When an In atom (neighbours O at 2.11, 2.16, 2.18 and 2.28 Å; nearest metal In at 3.16 Å; 3.2 Å from the defect) with the most spin in its sphere at an O vacancy (charge +1; the missing O was bonded to 2 In and 2 Zn; nearest metals In at 2.0 Å, Zn at 2.2 Å, Zn at 2.6 Å, In at 3.2 Å and In at 3.5 Å) in amorphous In-Ga-Zn-O (In:Ga:Zn = 4:2:3) is calculated with LAK on r2SCAN geometries (remark: a learned potential made the glass; it may ionize in a larger cell; this form is never the stable one in HSE06), the s-projected atomic spin population (PAW sphere) is 0.130 electrons, the atomic p spin population (PAW sphere) is 0.041 electrons and the spin-up minus spin-down d occupation in the atom's PAW sphere is 0.000 electrons.

We ran LAK on r2SCAN geometries on a Ga atom (neighbours O at 1.87, 1.91, 1.96 and 2.02 Å; H at 1.75 Å; nearest metal Ga at 2.95 Å; 1.75 Å from the defect) at an O vacancy holding one H (charge 0; as H on metal; the missing O was bonded to 3 Ga; nearest metals Ga at 1.3 Å, Ga at 1.7 Å, Ga at 2.8 Å, Ga at 3.3 Å and Ga at 3.5 Å) in gallium zinc oxide (amorphous, 5 Ga per 1 Zn) (remark: a learned potential made the glass; this form is never the stable one in HSE06) and found that its s-projected atomic spin population (PAW sphere) is 0.041 electrons, its atomic p spin population (PAW sphere) is 0.042 electrons and its spin-up minus spin-down d occupation in the atom's PAW sphere is 0.009 electrons.

When an O atom (neighbours Ga at 1.78 Å (which has 3 O), Ga at 1.91 Å (4 O), Ga at 2.11 Å (5 O); 2.77 Å from the defect) at an O vacancy holding two H (charge +1; as H2; the missing O was bonded to 1 In and 2 Ga; nearest metals Ga at 1.9 Å, Ga at 2.2 Å, In at 2.4 Å, Ga at 3.3 Å and Ga at 3.6 Å) in amorphous In-Ga oxide (In:Ga = 1:5) is calculated with r²SCAN (remark: a learned potential made the glass; this form is never the stable one in HSE06), the s-projected atomic spin population (PAW sphere) is 0.002 electrons and the atomic p spin population (PAW sphere) is 0.029 electrons.

When a Zn atom (neighbours O at 1.90, 2.00, 2.01, 2.10 and 2.49 Å; nearest metal Zn at 2.77 Å; 4.0 Å from the defect) at an O vacancy (charge +1; the missing O was bonded to 2 Ga and 1 Zn; nearest metals Ga at 1.6 Å, Zn at 1.8 Å, Ga at 2.0 Å, Ga at 3.3 Å and Ga at 3.4 Å) in amorphous In-Ga-Zn-O (In:Ga:Zn = 1:1:4) is calculated with r²SCAN (remark: a learned potential made the glass; it may ionize in a larger cell; this form is never the stable one in HSE06), the s-projected atomic spin population (PAW sphere) is 0.005 electrons, the atomic p spin population (PAW sphere) is 0.003 electrons and the spin-up minus spin-down d occupation in the atom's PAW sphere is 0.000 electrons.

When a Zn atom (neighbours O at 1.94, 1.94 and 1.99 Å; nearest metal Zn at 2.63 Å; 1.73 Å from the defect) at an O vacancy (charge +1; the missing O was bonded to 3 Zn; nearest metals Zn at 1.7 Å, Zn at 1.8 Å, Zn at 2.1 Å, Zn at 2.9 Å and Zn at 3.2 Å) in amorphous In-Zn oxide (In:Zn = 1:2) is calculated with LAK on r2SCAN geometries (remark: a learned potential made the glass; it may ionize in a larger cell; this form is never the stable one in HSE06), the s-projected atomic spin population (PAW sphere) is 0.054 electrons, the atomic p spin population (PAW sphere) is 0.057 electrons and the spin-up minus spin-down d occupation in the atom's PAW sphere is 0.004 electrons.

When an In atom (neighbours O at 2.11, 2.12, 2.14 and 2.19 Å; nearest metal Zn at 3.08 Å; 1.71 Å from the defect) with the most spin in its sphere at an O vacancy (charge +1; the missing O was bonded to 4 In; nearest metals In at 1.7 Å, In at 2.2 Å, In at 2.3 Å, In at 2.4 Å and Zn at 3.7 Å) in amorphous In-Ga-Zn-O (In:Ga:Zn = 5:1:6) is calculated with HSE06 on r2SCAN geometries (remark: a learned potential made the glass; it may ionize in a larger cell; this form is never the stable one in HSE06), the s-projected atomic spin population (PAW sphere) is 0.087 electrons, the atomic p spin population (PAW sphere) is 0.042 electrons and the spin-up minus spin-down d occupation in the atom's PAW sphere is 0.007 electrons.

We ran HSE06 on r2SCAN geometries on an O atom (neighbours Ga at 1.88 Å (which has 4 O), Zn at 2.06 Å (4 O), In at 2.11 Å (5 O); 2.51 Å from the defect) at an O vacancy holding two H (charge +1; as two H on metals; the missing O was bonded to 1 Ga and 2 Zn; nearest metals Ga at 1.9 Å, Zn at 2.0 Å, Zn at 2.2 Å, Zn at 3.2 Å and Ga at 3.3 Å) in amorphous In-Ga-Zn oxide (In:Ga:Zn = 1:1:2) (remark: a learned potential made the glass; the structure isn't a minimum in HSE06; this form is never the stable one in HSE06) and found that its s-projected atomic spin population (PAW sphere) is 0.002 electrons and its atomic p spin population (PAW sphere) is 0.069 electrons.

We ran HSE06 on r2SCAN geometries on an O atom (neighbours Ga at 1.82 Å (which has 3 O), Zn at 1.98 Å (4 O), Zn at 2.02 Å (5 O), Zn at 2.34 Å (5 O); 3.15 Å from the defect) at an O vacancy (charge +1; the missing O was bonded to 2 Ga and 1 Zn; nearest metals Ga at 1.8 Å, Zn at 2.2 Å, Ga at 2.9 Å, Zn at 2.9 Å and Ga at 3.2 Å) in gallium zinc oxide (amorphous, 1 Ga per 1 Zn) (remark: a learned potential made the glass; this form is never the stable one in HSE06) and found that its s-projected atomic spin population (PAW sphere) is 0.005 electrons and its atomic p spin population (PAW sphere) is 0.058 electrons.

When an In atom (neighbours O at 2.15, 2.20, 2.27, 2.28, 2.32 and 2.42 Å; nearest metal Zn at 3.16 Å; 2.58 Å from the defect) at an O vacancy (charge +1; the missing O was bonded to 3 In and 1 Zn; nearest metals In at 2.1 Å, Zn at 2.2 Å, In at 2.6 Å, In at 3.1 Å and In at 3.3 Å) in non-crystalline InGaZnO4 formed by cooling at 3 kelvin per picosecond is calculated with LAK on r2SCAN geometries (remark: a learned potential made the glass; it may ionize in a larger cell; this form is never the stable one in HSE06), the s-projected atomic spin population (PAW sphere) is 0.017 electrons, the atomic p spin population (PAW sphere) is 0.004 electrons and the spin-up minus spin-down d occupation in the atom's PAW sphere is 0.001 electrons.

When an O atom (neighbours Ga at 1.90 Å (which has 4 O), Ga at 1.91 Å (5 O), Ga at 1.95 Å (4 O); 2.4 Å from the defect) at interstitial H (charge 0; as H on metal; nearest metals Ga at 1.8 Å, Ga at 1.9 Å, Ga at 2.4 Å, Ga at 2.9 Å and Ga at 3.0 Å) in amorphous Ga2O3 is calculated with HSE06 on r2SCAN geometries (remark: a learned potential made the glass; the structure isn't a minimum in HSE06; this form is never the stable one in HSE06), the s-projected atomic spin population (PAW sphere) is 0.007 electrons and the atomic p spin population (PAW sphere) is 0.060 electrons.

When a Zn atom (neighbours O at 1.99, 2.02, 2.07, 2.10 and 2.21 Å; nearest metal Ga at 2.88 Å; 4.77 Å from the defect) at an O vacancy (charge +1; the missing O was bonded to 1 In, 1 Ga and 1 Zn; nearest metals Ga at 1.9 Å, Zn at 2.0 Å, In at 2.9 Å, Ga at 3.1 Å and Ga at 3.2 Å) in amorphous In-Ga-Zn-O (In:Ga:Zn = 1:2:1) is calculated with LAK on r2SCAN geometries (remark: a learned potential made the glass; this form is never the stable one in HSE06), the s-projected atomic spin population (PAW sphere) is 0.002 electrons, the atomic p spin population (PAW sphere) is 0.002 electrons and the spin-up minus spin-down d occupation in the atom's PAW sphere is 0.002 electrons.

When an O atom (neighbours Zn at 2.03 Å (which has 4 O), Ga at 2.14 Å (4 O), In at 2.20 Å (4 O), In at 2.26 Å (6 O); 2.7 Å from the defect) at an O vacancy (charge +1; the missing O was bonded to 2 In and 1 Ga; nearest metals Ga at 1.8 Å, In at 2.0 Å, In at 2.9 Å, In at 3.3 Å and Zn at 3.3 Å) in amorphous In-Ga-Zn-O (In:Ga:Zn = 3:1:1) is calculated with r²SCAN (remark: a learned potential made the glass; this form is never the stable one in HSE06), the s-projected atomic spin population (PAW sphere) is 0.018 electrons and the atomic p spin population (PAW sphere) is 0.103 electrons.

When a Zn atom (neighbours O at 1.96, 1.98, 1.98, 2.02 and 2.36 Å; nearest metal Ga at 3.07 Å; 2.06 Å from the defect) at an O vacancy holding one H (charge 0; as H on metal; the missing O was bonded to 2 Ga and 1 Zn; nearest metals Ga at 1.6 Å, Ga at 1.8 Å, Zn at 2.1 Å, Ga at 3.2 Å and Ga at 3.3 Å) in gallium zinc oxide (amorphous, 2 Ga per 1 Zn) is calculated with HSE06 on r2SCAN geometries (remark: a learned potential made the glass; this form is never the stable one in HSE06), the s-projected atomic spin population (PAW sphere) is -0.001 electrons, the atomic p spin population (PAW sphere) is -0.001 electrons and the spin-up minus spin-down d occupation in the atom's PAW sphere is 0.001 electrons.

We ran r²SCAN on an O atom (neighbours In at 2.05 Å (which has 6 O), In at 2.08 Å (4 O), In at 2.16 Å (6 O); 2.49 Å from the defect) at an O vacancy holding two H (charge +1; as two H on metals; the missing O was bonded to 1 In and 3 Zn; nearest metals In at 1.9 Å, Zn at 2.1 Å, Zn at 2.2 Å, Zn at 2.4 Å and In at 3.3 Å) in amorphous In-Zn oxide (In:Zn = 1:3) (remark: a learned potential made the glass; the structure isn't a minimum in HSE06; this form is never the stable one in HSE06) and found that its s-projected atomic spin population (PAW sphere) is 0.002 electrons and its atomic p spin population (PAW sphere) is 0.056 electrons.

We ran HSE06 on r2SCAN geometries on an O atom (neighbours In at 2.13 Å (which has 5 O), In at 2.14 Å (6 O), In at 2.18 Å (4 O), Zn at 2.23 Å (4 O); 2.82 Å from the defect) at an O vacancy (charge +1; the missing O was bonded to 3 In and 1 Zn; nearest metals In at 2.1 Å, In at 2.5 Å, Zn at 2.6 Å, In at 2.9 Å and Zn at 3.4 Å) in indium zinc oxide (amorphous, 1 In per 1 Zn) (remark: a learned potential made the glass; it may ionize in a larger cell; this form is never the stable one in HSE06) and found that its s-projected atomic spin population (PAW sphere) is 0.008 electrons and its atomic p spin population (PAW sphere) is 0.054 electrons.

When a Ga atom (neighbours O at 1.87, 1.89 and 1.90 Å; nearest metal Ga at 3.06 Å; 1.75 Å from the defect) with the most spin in its sphere at an O vacancy (charge +1; the missing O was bonded to 1 In and 2 Ga; nearest metals Ga at 1.8 Å, Ga at 2.0 Å, In at 3.1 Å, Ga at 3.2 Å and Zn at 3.3 Å) in amorphous In-Ga-Zn-O (In:Ga:Zn = 1:4:1) is calculated with r²SCAN (remark: a learned potential made the glass; this form is never the stable one in HSE06), the s-projected atomic spin population (PAW sphere) is 0.141 electrons, the atomic p spin population (PAW sphere) is 0.112 electrons and the spin-up minus spin-down d occupation in the atom's PAW sphere is 0.008 electrons.

When an In atom (neighbours O at 2.04, 2.17, 2.25 and 2.40 Å; nearest metal Zn at 3.09 Å; 1.6 Å from the defect) with the most spin in its sphere at an O vacancy (charge +1; the missing O was bonded to 2 In and 1 Ga; nearest metals In at 1.6 Å, In at 2.3 Å, Ga at 2.8 Å, Zn at 3.3 Å and Ga at 3.4 Å) in amorphous In-Ga-Zn-O (In:Ga:Zn = 1:3:2) is calculated with r²SCAN (remark: a learned potential made the glass; this form is never the stable one in HSE06), the s-projected atomic spin population (PAW sphere) is 0.141 electrons, the atomic p spin population (PAW sphere) is 0.093 electrons and the spin-up minus spin-down d occupation in the atom's PAW sphere is 0.002 electrons.

When a Zn atom (neighbours O at 1.90, 1.92 and 1.93 Å; nearest metal Zn at 2.94 Å; 2.36 Å from the defect) at an O vacancy (charge +1; the missing O was bonded to 4 Zn; nearest metals Zn at 1.8 Å, Zn at 2.4 Å, Zn at 2.5 Å, Zn at 2.5 Å and Ga at 3.2 Å) in amorphous Ga-Zn oxide (Ga:Zn = 1:2) is calculated with r²SCAN (remark: a learned potential made the glass; this form is never the stable one in HSE06), the s-projected atomic spin population (PAW sphere) is 0.007 electrons, the atomic p spin population (PAW sphere) is 0.016 electrons and the spin-up minus spin-down d occupation in the atom's PAW sphere is 0.015 electrons.

We ran LAK on r2SCAN geometries on an In atom (neighbours O at 2.03, 2.04, 2.20, 2.22 and 2.30 Å; H at 2.19 Å; nearest metal Ga at 3.07 Å; 2.19 Å from the defect) at an O vacancy holding two H (charge +1; as two H on metals; the missing O was bonded to 1 In and 2 Ga; nearest metals Ga at 1.8 Å, In at 2.4 Å, In at 3.1 Å, Ga at 3.3 Å and Ga at 3.4 Å) in indium gallium oxide (amorphous, 1 In per 2 Ga) (remark: a learned potential made the glass; this form is never the stable one in HSE06) and found that its s-projected atomic spin population (PAW sphere) is -0.004 electrons, its atomic p spin population (PAW sphere) is -0.003 electrons and its spin-up minus spin-down d occupation in the atom's PAW sphere is 0.003 electrons.

When a Zn atom (neighbours O at 1.92, 1.92 and 2.01 Å; nearest metal Zn at 2.53 Å; 2.18 Å from the defect) at an O vacancy (charge +1; the missing O was bonded to 5 Zn; nearest metals Zn at 2.2 Å, Zn at 2.2 Å, Zn at 2.3 Å, Zn at 2.4 Å and Zn at 2.7 Å) in gallium zinc oxide (amorphous, 1 Ga per 5 Zn) is calculated with HSE06 on r2SCAN geometries (remark: a learned potential made the glass; it may ionize in a larger cell; this form is never the stable one in HSE06), the s-projected atomic spin population (PAW sphere) is 0.037 electrons, the atomic p spin population (PAW sphere) is 0.042 electrons and the spin-up minus spin-down d occupation in the atom's PAW sphere is 0.016 electrons.

When an In atom (neighbours O at 2.12, 2.14, 2.19, 2.21, 2.23 and 2.24 Å; nearest metal Zn at 2.91 Å; 3.86 Å from the defect) at interstitial H (charge 0; as H on metal; nearest metals Zn at 1.7 Å, In at 2.2 Å, Zn at 2.6 Å, Ga at 3.0 Å and Ga at 3.2 Å) in amorphous In-Ga-Zn-O (In:Ga:Zn = 5:1:3) is calculated with HSE06 on r2SCAN geometries (remark: a learned potential made the glass; the structure isn't a minimum in HSE06; this form is never the stable one in HSE06), the s-projected atomic spin population (PAW sphere) is -0.001 electrons, the atomic p spin population (PAW sphere) is -0.001 electrons and the spin-up minus spin-down d occupation in the atom's PAW sphere is 0.000 electrons.

When an In atom (neighbours O at 2.07, 2.10, 2.13, 2.17, 2.19 and 2.37 Å; nearest metal Ga at 3.09 Å; 5.01 Å from the defect) at an O vacancy (charge +1; the missing O was bonded to 3 In and 1 Ga; nearest metals In at 2.1 Å, In at 2.1 Å, Ga at 2.4 Å, In at 2.6 Å and In at 3.6 Å) in amorphous In-Ga oxide (In:Ga = 3:1) is calculated with r²SCAN (remark: a learned potential made the glass; it may ionize in a larger cell; this form is never the stable one in HSE06), the s-projected atomic spin population (PAW sphere) is 0.004 electrons, the atomic p spin population (PAW sphere) is 0.003 electrons and the spin-up minus spin-down d occupation in the atom's PAW sphere is 0.001 electrons.

When a Ga atom (neighbours O at 1.81, 1.88 and 1.90 Å; nearest metal Zn at 3.14 Å; 1.75 Å from the defect) with the most spin in its sphere at an O vacancy (charge +1; the missing O was bonded to 1 In and 2 Ga; nearest metals Ga at 1.8 Å, In at 2.0 Å, Ga at 2.2 Å, Zn at 3.4 Å and In at 3.6 Å) in amorphous In-Ga-Zn-O (In:Ga:Zn = 2:1:1) is calculated with r²SCAN (remark: a learned potential made the glass; this form is never the stable one in HSE06), the s-projected atomic spin population (PAW sphere) is 0.089 electrons, the atomic p spin population (PAW sphere) is 0.105 electrons and the spin-up minus spin-down d occupation in the atom's PAW sphere is 0.005 electrons.

We ran HSE06 on r2SCAN geometries on an In atom (neighbours O at 2.08, 2.12, 2.14, 2.14 and 2.20 Å; nearest metal Zn at 3.24 Å; 4.13 Å from the defect) at interstitial H (charge 0; as H on metal; nearest metals Zn at 1.7 Å, Zn at 1.7 Å, Ga at 2.5 Å, Zn at 2.9 Å and In at 3.4 Å) in amorphous In-Ga-Zn oxide (In:Ga:Zn = 1:3:6) (remark: a learned potential made the glass; the structure isn't a minimum in HSE06; this form is never the stable one in HSE06) and found that its s-projected atomic spin population (PAW sphere) is -0.001 electrons, its atomic p spin population (PAW sphere) is 0.001 electrons and its spin-up minus spin-down d occupation in the atom's PAW sphere is 0.001 electrons.

We ran HSE06 on r2SCAN geometries on an O atom (neighbours In at 2.12 Å (which has 4 O), In at 2.19 Å (5 O), In at 2.27 Å (7 O), In at 2.28 Å (5 O); 2.64 Å from the defect) at an O vacancy (charge +1; the missing O was bonded to 2 In and 1 Ga; nearest metals Ga at 2.0 Å, In at 2.1 Å, In at 2.2 Å, Ga at 3.7 Å and In at 3.7 Å) in indium gallium oxide (amorphous, 1 In per 1 Ga) (remark: a learned potential made the glass; this form is never the stable one in HSE06) and found that its s-projected atomic spin population (PAW sphere) is 0.009 electrons and its atomic p spin population (PAW sphere) is 0.061 electrons.

We ran LAK on r2SCAN geometries on an O atom (neighbours Ga at 1.84 Å (which has 4 O), Ga at 1.88 Å (4 O), Zn at 2.02 Å (5 O); H at 2.22 Å; 2.22 Å from the defect) at interstitial H (charge 0; as H on metal; nearest metals Zn at 1.7 Å, Zn at 2.3 Å, Ga at 2.9 Å, Ga at 3.2 Å and Ga at 3.3 Å) in amorphous In-Ga-Zn-O (In:Ga:Zn = 3:2:1) (remark: a learned potential made the glass; the structure isn't a minimum in HSE06; this form is never the stable one in HSE06) and found that its s-projected atomic spin population (PAW sphere) is 0.006 electrons and its atomic p spin population (PAW sphere) is 0.097 electrons.

When an In atom (neighbours O at 2.11, 2.19, 2.21, 2.23, 2.25, 2.28 and 2.51 Å; nearest metal Ga at 3.02 Å; 3.18 Å from the defect) at interstitial H (charge 0; as H on metal; nearest metals In at 2.1 Å, Ga at 2.7 Å, In at 2.8 Å, In at 3.2 Å and Ga at 3.2 Å) in indium gallium oxide (amorphous, 2 In per 1 Ga) is calculated with r²SCAN (remark: a learned potential made the glass; the structure isn't a minimum in HSE06; this form is never the stable one in HSE06), the s-projected atomic spin population (PAW sphere) is -0.001 electrons, the atomic p spin population (PAW sphere) is -0.001 electrons and the spin-up minus spin-down d occupation in the atom's PAW sphere is 0.000 electrons.

When an In atom (neighbours O at 2.08, 2.08, 2.20, 2.23, 2.29 and 2.50 Å; nearest metal Ga at 3.03 Å; 3.99 Å from the defect) at interstitial H (charge 0; as H on metal; nearest metals Zn at 1.8 Å, Ga at 2.2 Å, In at 2.5 Å, Ga at 3.2 Å and Ga at 3.4 Å) in amorphous In-Ga-Zn oxide (In:Ga:Zn = 2:3:1) is calculated with r²SCAN (remark: a learned potential made the glass; the structure isn't a minimum in HSE06; this form is never the stable one in HSE06), the s-projected atomic spin population (PAW sphere) is -0.001 electrons, the atomic p spin population (PAW sphere) is 0.001 electrons and the spin-up minus spin-down d occupation in the atom's PAW sphere is 0.004 electrons.

When a Ga atom (neighbours O at 1.80, 1.85 and 1.89 Å; nearest metal Zn at 2.73 Å; 2.25 Å from the defect) with the most spin in its sphere at an O vacancy holding one H (charge 0; as H on metal; the missing O was bonded to 2 In, 1 Ga and 1 Zn; nearest metals Zn at 2.1 Å, In at 2.2 Å, In at 2.2 Å, Ga at 2.2 Å and Zn at 3.4 Å) in amorphous In-Ga-Zn-O (In:Ga:Zn = 2:1:3) is calculated with r²SCAN (remark: a learned potential made the glass; this form is never the stable one in HSE06), the s-projected atomic spin population (PAW sphere) is 0.052 electrons, the atomic p spin population (PAW sphere) is 0.088 electrons and the spin-up minus spin-down d occupation in the atom's PAW sphere is 0.010 electrons.

When a Zn atom (neighbours O at 1.97, 2.02, 2.03 and 2.10 Å; H at 1.67 Å; nearest metal Zn at 2.73 Å; 1.67 Å from the defect) at interstitial H (charge 0; as H on metal; nearest metals Zn at 1.7 Å, Zn at 1.7 Å, Zn at 2.5 Å, Zn at 2.9 Å and Zn at 3.0 Å) in amorphous In-Zn oxide (In:Zn = 1:5) is calculated with r²SCAN (remark: a learned potential made the glass; the structure isn't a minimum in HSE06; this form is never the stable one in HSE06), the s-projected atomic spin population (PAW sphere) is -0.007 electrons, the atomic p spin population (PAW sphere) is 0.013 electrons and the spin-up minus spin-down d occupation in the atom's PAW sphere is 0.072 electrons.

When an O atom (neighbours Zn at 2.02 Å (which has 5 O), Zn at 2.06 Å (5 O), In at 2.11 Å (4 O), In at 2.16 Å (6 O); 2.62 Å from the defect) at interstitial H (charge 0; as H on metal; nearest metals Zn at 1.9 Å, In at 2.0 Å, Ga at 2.6 Å, In at 2.9 Å and Zn at 3.0 Å) in amorphous In-Ga-Zn-O (In:Ga:Zn = 3:1:2) is calculated with r²SCAN (remark: a learned potential made the glass; the structure isn't a minimum in HSE06; this form is never the stable one in HSE06), the s-projected atomic spin population (PAW sphere) is 0.002 electrons and the atomic p spin population (PAW sphere) is 0.110 electrons.